DFT results

Calculations on LiAg2Cu2 (space group Cmcm, No. 63) with r2SCAN+SOC (remark: doubtful: it includes the strain energy of another functional's geometry) yield an energy of mixing from Ag3Cu2 and Li3Cu2 in the I4/mmm structure of -81.51 meV/atom.